Computed values

Compound & System & Theory & Remark & Distance from Au to its nearest atom [Å] \\
\hline
interstitial Au in amorphous HfO2 & q = +1, average of the lowest-energy sites of the cells & r²SCAN & this method missed its lab check; a learned potential made the glass & 2.02 \\